{"compound": "amorphous In2O3", "system": "O atom (bonded to 4 In; 3.43 Å from the defect) at an O vacancy (charge 0; the missing O was bonded to 3 In; nearest metals In at 1.7 Å, In at 2.1 Å, In at 2.3 Å, In at 3.3 Å and In at 4.0 Å)", "method": "r²SCAN", "remark": "such values missed their lab check; a learned potential made the glass; the structure isn't a minimum in HSE06; it may ionize in a larger cell; the sign means little, as η is near 1", "C_Q (e²qQ/h) of ¹⁷O [MHz]": 1.09, "quadrupolar asymmetry parameter η_Q": 0.97}
{"compound": "gaseous Ru(OH)4⁻", "system": "anion of: tetrahydroxoruthenium", "method": "ωB97M-V//ωB97X-D3(BJ)", "spin multiplicity of the lowest electronic state": 4}
{"compound": "MnCl₂(10-14) slab", "system": "reaction Mn* + 2 Cl* + 2 CO(g) → Mn vacancy + MnCl2(CO)2(g) at a top Mn atom (originally bonded to 5 Cl), surface area of 1.58 nm² per cell", "method": "HSE06-D3(BJ)//r2SCAN+rVV10", "remark": "not checked against measurements; another spin state is close in energy", "net reaction energy per atom removed [eV]": 2.35}
{"compound": "layered hexagonal phase of GaN with an yttrium cation fraction of 33.3%, constrained to stay flat", "system": "in-plane lattice fixed to that of wurtzite (0001) at +1% biaxial strain, one Ga₃₂Y₁₆N₄₈ special quasirandom structure", "method": "r2SCAN+rVV10", "remark": "not checked against measurements", "energy relative to the wurtzite film [meV per formula unit]": 289.8}
{"compound": "diamond cubic elemental silicon", "space_group": "Fd-3m, no. 227", "system": "Hᵢ-Pt_Si pair, charge 0, Cs symmetry, local vibrational mode: the highest of 3, mainly a stretch of Pt-H", "method": "r²SCAN", "proportion of the vibrational mode's kinetic energy localised on the hydrogen of the defect": 1, "angle between ⟨111⟩ and the displacement of the defect H atom [degrees]": 4}
{"compound": "gas-phase reaction Ru(EtCp)2 + Si(NH2)4 → Ru(NHSi(NH2)3)(EtCp) + EtCpH", "system": "second reactant: a molecular model of an amino group; surface modeled: silicon nitride; EtCpH: 1-ethylcyclopentadiene", "method": "ωB97X-D3(BJ)", "remark": "another of the model's groups binds in the highest saddle, which may lie too low", "entropy of activation at 298 K and 1 bar (singlet pathway, from separated reactants) [J/(mol K)]": -189.3, "ΔZPE‡ (singlet, relative to separated reactants) [kJ mol⁻¹]": -8.5}
{"compound": "C diffusion toward the bulk at the Ru(0001) surface", "system": "1.7 C nm⁻², initial state: lowest-energy site ≤ 2.15 Å deep, final state: lowest-energy site 2.15–4.3 Å deep", "method": "r2SCAN+rVV10 on rescaled rev-vdW-DF2 geometries", "overall ΔE‡ (no ZPE correction) [eV]": 2.57}
{"compound": "amorphous In-Ga mixed oxide with a molar In-to-Ga ratio of 1:2", "system": "O atom (bonded to 1 In and 3 Ga; to 1 In and 2 Ga without the defect; 3.09 Å from the defect) at an O vacancy (charge 0; the missing O was bonded to 2 In and 2 Ga; nearest metals Ga at 1.8 Å, In at 1.8 Å, Ga at 2.2 Å, In at 2.8 Å and Ga at 3.5 Å)", "method": "LAK on r2SCAN geometries", "remark": "such values missed their lab check; a learned potential made the glass; includes a lasting rearrangement of the glass; the sign means little, as η is near 1", "C_Q (e²qQ/h) of ¹⁷O [MHz]": 2.58}